Computed values

At the Kwant, on bands from HSE06 with spin-orbit coupling level, Sr₂AuSb (space group Fm-3m) shows a forward-bias peak tunneling current of 2.8 log₁₀ of A/cm², an area-specific tunnel resistance at V = 0 of -4.8 log₁₀ of Ω cm² and a tunneling current density at 0.3 V reverse bias of 5.56 log₁₀ of A/cm².
At the Kwant, on bands from HSE06 with spin-orbit coupling level, ordered CdSn₀.₅Si₀.₅N₂ (space group Pmn2₁) shows a forward-bias peak tunneling current of -0.59 log₁₀ of A/cm², an area-specific tunnel resistance at V = 0 of -1.1 log₁₀ of Ω cm² and a tunneling current density at 0.3 V reverse bias of 3.4 log₁₀ of A/cm².